Relaxed structures from a DFT study of the aqueous cleavage of the Si-H bond of SiF3-H by HF2⁻ with NH4⁺; 3 further explicit waters, its parts already together

They can include metastable forms and fragments. Learned potentials proposed many of the starting structures.

The reactants' complex (5 F, 12 H, 1 N, 3 O and 1 Si atoms, singlet), relaxed in B3LYP-D4 in a continuum of water:
22
pbc="F F F"
F 2.195 -1.581 -1.078
Si 0.798 -1.233 -1.772
F -0.04 -2.582 -1.995
F 1.271 -0.928 -3.289
H 0.044 -0.064 -1.378
F 1.246 2.068 0.536
F 2.345 1.501 -1.447
N -2.419 -0.261 0.529
O -1.358 2.296 0.225
O 0.026 -1.682 0.513
O 1.311 -0.003 2.137
H -0.371 2.234 0.316
H -2.959 -0.321 1.399
H -3.023 -0.522 -0.258
H -1.601 -0.908 0.572
H 1.866 1.757 -0.578
H -2.062 0.722 0.395
H -1.508 2.663 -0.66
H 0.119 -2.603 0.805
H 0.543 -1.13 1.168
H 1.335 0.808 1.563
H 2.24 -0.231 2.296

The products' complex (5 F, 12 H, 1 N, 3 O and 1 Si atoms, singlet), relaxed in B3LYP-D4 in a continuum of water:
22
pbc="F F F"
F 3.124 1.153 -0.079
Si 1.469 1.361 0.141
F -0.234 1.484 0.291
F 1.69 2.369 1.459
H 0.183 1.798 -3.687
F 1.43 -0.047 1.104
F 1.452 2.614 -0.981
N -0.562 -1.303 2.54
O -0.377 -1.854 -0.951
O 1.19 0.185 -1.327
O -2.194 -0.358 0.449
H -1.633 0.442 0.342
H -3.103 -0.092 0.248
H -0.428 -2.32 2.562
H -1.383 -1.065 1.947
H -0.701 -0.959 3.496
H -0.683 -2.239 -1.786
H 0.189 1.109 -4.013
H 0.268 -0.846 2.111
H 0.898 0.633 -2.139
H 0.581 -0.619 -1.191
H -1.174 -1.447 -0.536

An intermediate (5 F, 12 H, 1 N, 3 O and 1 Si atoms, singlet), relaxed in B3LYP-D4 in a continuum of water:
22
pbc="F F F"
F 2.011 1.563 -1.439
Si 1.873 -0.125 -1.173
F 0.542 -0.153 -2.142
F 1.66 -1.804 -0.871
H 3.217 -0.358 -1.716
F -0.969 -0.175 2.487
F 1.589 0.164 0.413
N 0.267 -2.424 1.523
O -1.71 1.266 0.772
O -2.137 -0.366 -1.319
O 0.172 3.038 0.02
H 0.841 2.596 -0.542
H -0.198 3.743 -0.534
H -0.444 -3.146 1.355
H 0.933 -2.772 2.223
H -0.194 -1.555 1.88
H -1.294 0.505 1.694
H -1.009 1.918 0.49
H 0.772 -2.225 0.64
H -1.265 -0.367 -1.754
H -2.752 -0.022 -1.986
H -1.904 0.699 -0.025

An intermediate (5 F, 12 H, 1 N, 3 O and 1 Si atoms, singlet), relaxed in B3LYP-D4 in a continuum of water:
22
pbc="F F F"
F 0.393 -0.519 -1.271
Si 0.627 1.245 -1.458
F 0.115 1.416 0.186
F 2.254 1.058 -0.862
H 1.064 1.025 -2.87
F 0.804 2.935 -1.559
F -1.052 1.341 -1.924
N -2.587 -0.584 -0.691
O 0.803 -1.735 0.897
O 2.944 -0.429 1.249
O -1.126 -0.282 1.806
H -0.714 0.507 1.384
H -1.333 -0.041 2.722
H -3.595 -0.394 -0.715
H -2.251 -0.584 0.291
H -2.406 -1.501 -1.113
H 0.065 -1.301 1.442
H 0.632 -1.358 -0.03
H -2.067 0.151 -1.22
H 2.975 0.106 2.057
H 2.765 0.207 0.513
H 1.69 -1.265 1.167

An intermediate (5 F, 12 H, 1 N, 3 O and 1 Si atoms, singlet), relaxed in B3LYP-D4 in a continuum of water:
22
pbc="F F F"
F -1 0.454 3.195
Si -0.249 -0.418 1.968
F -1.728 -1.205 1.507
F 1.283 0.348 2.238
H 0.149 -1.584 2.8
F 0.086 -0.642 -1.946
F -0.569 0.754 0.795
N -2.49 -0.442 -1.059
O 2.544 1.617 0.237
O 1.37 1.355 -2.005
O 0.644 -1.395 0.464
H 2.083 1.141 0.969
H -2.853 0.517 -1.081
H -3.149 -1.063 -1.538
H -1.555 -0.474 -1.525
H -2.363 -0.739 -0.071
H 0.754 0.439 -1.992
H 3.441 1.248 0.208
H 1.84 1.458 -1.087
H 0.785 2.124 -2.121
H 0.426 -1.134 -0.478
H 0.549 -2.359 0.521

An intermediate (5 F, 12 H, 1 N, 3 O and 1 Si atoms, singlet), relaxed in B3LYP-D4 in a continuum of water:
22
pbc="F F F"
F -0.77 1.568 2.844
Si -0.21 0.261 1.948
F -1.794 -0.432 1.795
F 1.415 0.859 1.923
H 0.099 -0.63 3.097
F -0.645 -0.13 -2.704
F -0.469 1.019 0.463
N -2.758 -0.395 -0.803
O 2.479 1.705 -0.419
O 1.476 -0.45 -1.552
O 0.422 -1.276 0.799
H 2.142 1.483 0.479
H -3.385 0.411 -0.909
H -3.282 -1.253 -1.01
H -1.969 -0.301 -1.469
H -2.399 -0.423 0.175
H 0.252 -0.243 -2.26
H 3.444 1.736 -0.333
H 1.935 0.385 -1.228
H 2.133 -0.977 -2.032
H 1.031 -1.874 1.262
H 0.853 -1.042 -0.067

An intermediate (5 F, 12 H, 1 N, 3 O and 1 Si atoms, singlet), relaxed in B3LYP-D4 in a continuum of water:
22
pbc="F F F"
F -2.281 1.288 0.285
Si -1.767 0.386 1.623
F -1.156 -0.492 2.935
F -2.1 -1.02 0.822
H -2.775 1.029 2.481
F 2.356 -1.731 0.917
F 1.878 0.089 2.266
N 0.177 -1.903 -0.841
O -0.173 0.972 1.337
O 0.598 2.223 -0.717
O 0.357 0.308 -2.657
H 2.161 -0.912 1.541
H 0.992 -1.875 -0.194
H 0.249 -1.124 -1.531
H -0.694 -1.798 -0.301
H 0.162 -2.8 -1.337
H 0.082 1.52 0.491
H 0.695 0.587 1.798
H 0.061 2.999 -0.943
H 0.503 1.599 -1.479
H -0.43 0.396 -3.22
H 1.104 0.259 -3.277

An intermediate (5 F, 12 H, 1 N, 3 O and 1 Si atoms, singlet), relaxed in B3LYP-D4 in a continuum of water:
22
pbc="F F F"
F -2.268 -0.392 -0.415
Si -1.317 -1.866 -0.309
F -0.393 -3.288 -0.229
F -0.627 -1.473 -1.749
H -2.575 -2.631 -0.275
F 0.487 2.355 -0.162
F 1.789 -1.652 1.543
N 2.329 0.241 -0.516
O -0.838 1.207 1.996
O -0.534 -1.274 1.056
O -1.417 1.857 -1.487
H -0.351 2.146 -0.79
H 1.665 1.028 -0.37
H 3.288 0.603 -0.564
H 2.247 -0.439 0.264
H 2.104 -0.232 -1.4
H -0.386 1.283 2.851
H -0.295 1.727 1.37
H 0.786 -1.545 1.363
H -0.74 -0.353 1.382
H -1.77 0.997 -1.14
H -1.184 1.7 -2.417
